Calculated properties

Task: estimate the HSE06 result for Cu at the Si position in CdSiP$_{2}$ (space group I$\bar{4}$2d) (1-in-10 replacement) (remark: doubtful: the moment doesn't fit the electron count, so bands are partly filled on this k-mesh).
Answer: calculated widest gap near the Fermi level 1.434 eV, calculated gap between filled and empty levels 0.000 eV, net spin moment of the cell 0.750 μB and largest spin moment on one atom 0.139 μB
Measurements on undoped CdSiP2 (chalcopyrite, I-42d) find a band gap of 2.2 eV (298 K).

Q: What does HSE06 give for Rb at the K position (9-fold site) in KInBr$_{3}$ (space group P$\bar{3}$) (1-in-8 replacement)?
A: The calculated widest gap near the Fermi level is 3.408 eV and the calculated gap between filled and empty levels is 3.408 eV.